Formula & Symmetry & System & Functional & Remark & Result \\
\hline
α-WSnO$_4$ & - & [001]–[100] shear strain: +3% & PET-OMAD-S+D3(BJ) (machine-learned potential) & - & strain-induced change in total energy 1.941 meV atom⁻¹; τ$_{shear}$ 1.357 GPa \\
1T-HfS$_2$ & P-3m1, #164 & under uniaxial strain of +1% in the [0001] direction & CHGNet 0.3.0+D3(BJ) (machine-learned potential) & - & strain-induced change in total energy 0.046 meV atom⁻¹; uniaxial stress (tension positive) 0.185 GPa \\
rhombohedral BiOF & R-3m, #166 & [1-100]–[0001] shear strain: +3% & r2SCAN+D3(BJ) & - & strain-induced change in total energy 1.475 meV atom⁻¹; τ$_{shear}$ 1.046 GPa \\
orthorhombic Mg$_2$In$_4$AlZnSn$_4$ & I222, #23 & (010) in-plane biaxial strain of -0.5% & DFT-r2SCAN & - & strain-induced change in total energy 0.356 meV atom⁻¹; mean in-plane stress σ$_∥$ (positive = tensile) -0.493 GPa \\
monoclinic AlNbO4 & C2/m & +1.6% uniaxial strain along [010] & DFT-PBEsol & - & strain-induced change in total energy 2.412 meV atom⁻¹; uniaxial stress (tension positive) 4.328 GPa \\
KTaO3 & Pm-3m & +0.5% biaxial strain in the (110) plane & MACE-MPA-0 (machine-learned potential) & - & strain-induced change in total energy 0.712 meV atom⁻¹; mean in-plane stress σ$_∥$ (positive = tensile) 1.728 GPa \\
orthorhombic W$_2$CoIr & Pmma, #51 & (010) in-plane biaxial strain of -2.25% & PET-MAD-S 1.6 (machine-learned potential) & - & strain-induced change in total energy 28.16 meV atom⁻¹; mean in-plane stress σ$_∥$ (positive = tensile) -14.85 GPa \\
monoclinic NaSr$_2$Fe$_2$N$_3$ & C2/c, #15 & under uniaxial strain of -1.5% in the [100] direction & PET-OMat-S (machine-learned potential) & - & strain-induced change in total energy 0.612 meV atom⁻¹; uniaxial stress (tension positive) -0.790 GPa \\
VZrCN & R3m & +1% uniaxial strain along [0001], other dimensions held & SevenNet-l3i5 (machine-learned potential) & - & strain-induced change in total energy 1.637 meV atom⁻¹; uniaxial stress (tension positive) 4.851 GPa \\
tetragonal NbMoPt$_6$ & P4/mmm, #123 & (001) in-plane biaxial strain of -1% & PET-OMat-S (machine-learned potential) & - & strain-induced change in total energy 3.224 meV atom⁻¹; mean in-plane stress σ$_∥$ (positive = tensile) -3.352 GPa \\
VNiSi & Pnma & +0.75% shear strain between [001] and [100] & PET-OMAD-S (machine-learned potential) & - & strain-induced change in total energy 0.205 meV atom⁻¹; τ$_{shear}$ 0.725 GPa \\
cubic Ni$_7$Mg & Fm-3m, #225 & (001) in-plane biaxial strain of +1% & PET-OMat-S (machine-learned potential) & - & strain-induced change in total energy 1.303 meV atom⁻¹; mean in-plane stress σ$_∥$ (positive = tensile) 1.793 GPa \\
monoclinic Co$_2$Pt$_5$Ni$_3$ & C2/m, #12 & under biaxial strain of +1.6% in the (001) plane, other dimensions fixed & EAM (force field) & - & strain-induced change in total energy 9.595 meV atom⁻¹; mean in-plane stress σ$_∥$ (positive = tensile) 7.354 GPa \\
tetragonal Zr$_2$CrAg & P4/mmm, #123 & (001) in-plane biaxial strain of -2% & DFT-PBEsol & doubtful & strain-induced change in total energy 6.009 meV atom⁻¹ \\
monoclinic Ru$_2$As$_3$P & Pm, #6 & (001) in-plane biaxial strain of -2.4% & DFT-PBEsol & - & strain-induced change in total energy 24.63 meV atom⁻¹; mean in-plane stress σ$_∥$ (positive = tensile) -10.42 GPa \\
orthorhombic Pb$_2$ZrSnO$_6$ & Pmm2, #25 & (001) in-plane biaxial strain of +2% & WC & - & strain-induced change in total energy 9.337 meV atom⁻¹; mean in-plane stress σ$_∥$ (positive = tensile) 5.083 GPa \\
orthorhombic CdSr$_2$RhO$_5$ & Immm, #71 & (001) in-plane biaxial strain of -1.5% & MACE-MPA-0 (machine-learned potential) & - & strain-induced change in total energy 4.076 meV atom⁻¹; mean in-plane stress σ$_∥$ (positive = tensile) -3.073 GPa \\
tetragonal Mn$_4$Fe$_2$GeSi & P-4m2, #115 & under biaxial strain of -3.6% in the (001) plane, other dimensions fixed & MACE-MPA-0 (machine-learned potential) & - & strain-induced change in total energy 34.34 meV atom⁻¹; mean in-plane stress σ$_∥$ (positive = tensile) -15.41 GPa \\
rhombohedral Y$_4$HfZr$_3$O$_{14}$ & R-3m, #166 & (0001) in-plane biaxial strain of -1.5% & PET-OMat-S (machine-learned potential) & - & strain-induced change in total energy 5.685 meV atom⁻¹; mean in-plane stress σ$_∥$ (positive = tensile) -4.716 GPa \\
β-UCdO$_4$ & - & under uniaxial strain of +1.6% in the [001] direction & DFT-r2SCAN & - & strain-induced change in total energy 2.834 meV atom⁻¹; uniaxial stress (tension positive) 3.955 GPa \\
paramelaconite (Cu$_4$O$_3$) & - & under uniaxial strain of -0.75% in the [100] direction & DFT-PBEsol & doubtful & strain-induced change in total energy 0.204 meV atom⁻¹; uniaxial stress (tension positive) -0.732 GPa \\
orthorhombic SrPd$_2$AsP$_3$ & Imm2, #44 & under biaxial strain of +1.6% in the (010) plane, other dimensions fixed & PET-OMat-S (machine-learned potential) & - & strain-induced change in total energy 6.026 meV atom⁻¹; mean in-plane stress σ$_∥$ (positive = tensile) 2.797 GPa \\
hexagonal ZrO & - & (0001) in-plane biaxial strain of +1% & PET-MAD-S 1.6 (machine-learned potential) & - & strain-induced change in total energy 2.855 meV atom⁻¹; mean in-plane stress σ$_∥$ (positive = tensile) 3.495 GPa \\
orthorhombic Ge$_7$C & Pmm2, #25 & under biaxial strain of +3% in the (010) plane, other dimensions fixed & PET-OMat-S (machine-learned potential) & - & strain-induced change in total energy 18.24 meV atom⁻¹; mean in-plane stress σ$_∥$ (positive = tensile) 4.387 GPa \\
trigonal CV$_2$ & P-3m1, #164 & under uniaxial strain of +2.4% in the [0001] direction & PET-MAD-S 1.6 (machine-learned potential) & - & strain-induced change in total energy 8.215 meV atom⁻¹; uniaxial stress (tension positive) 9.886 GPa \\
V7Rh & I4/mmm & -3% biaxial strain in the (001) plane, other dimensions held & rMS-RPBEl & - & strain-induced change in total energy 40.36 meV atom⁻¹; mean in-plane stress σ$_∥$ (positive = tensile) -17.32 GPa \\
In4AlP4As & R3m & +2% biaxial strain in the (11-20) plane & DFT-PBEsol & - & strain-induced change in total energy 7.997 meV atom⁻¹; mean in-plane stress σ$_∥$ (positive = tensile) 2.550 GPa \\
Sc2CI2 & P-3m1 & -1.5% biaxial strain in the (0001) plane & PET-OMat-S+D3(BJ) (machine-learned potential) & - & strain-induced change in total energy 5.781 meV atom⁻¹; mean in-plane stress σ$_∥$ (positive = tensile) -2.803 GPa \\
orthorhombic IrCr$_2$SbO$_8$ & Cmmm, #65 & under uniaxial strain of -1.5% in the [001] direction & CHGNet 0.3.0 (machine-learned potential) & - & strain-induced change in total energy 1.878 meV atom⁻¹; uniaxial stress (tension positive) -3.531 GPa \\
rhombohedral Zn$_4$Hg$_3$Se$_3$Te$_4$ & R3m, #160 & under biaxial strain of +2% in the (0001) plane, other dimensions fixed & SevenNet-0 (machine-learned potential) & - & strain-induced change in total energy 6.144 meV atom⁻¹; mean in-plane stress σ$_∥$ (positive = tensile) 1.587 GPa \\
triclinic In$_5$AlAs$_2$P$_4$ & P1, #1 & (010) in-plane biaxial strain of -0.5% & PET-OMAD-S+D3(BJ) (machine-learned potential) & - & strain-induced change in total energy 0.397 meV atom⁻¹; mean in-plane stress σ$_∥$ (positive = tensile) -0.518 GPa \\
wolframite-type MgWO4 & P2/c & +1% biaxial strain in the (001) plane, other dimensions held & r2SCAN+rVV10 & - & strain-induced change in total energy 1.929 meV atom⁻¹; mean in-plane stress σ$_∥$ (positive = tensile) 3.351 GPa \\